ωB97M-V//PBE0-D3(BJ) run on gas-phase reaction SiMe3(NiPr2) → SiMe3 + NiPr2 (remark: not checked against measurements) finished: bond strength as the dissociation enthalpy at T = 298 K = 392.1 kJ mol⁻¹, reaction free energy at 298 K and 1 bar = 333 kJ mol⁻¹, reaction free energy at 500 K and 1 bar = 292 kJ mol⁻¹, reaction free energy at 700 K and 1 bar = 252 kJ mol⁻¹